ordered In₀.₇₅Al₀.₂₅N (Cm, #8) by hybrid DFT (HSE06) -> computed lowest direct bandgap 1.41 eV, computed band gap in the presence of spin-orbit coupling 1.41 eV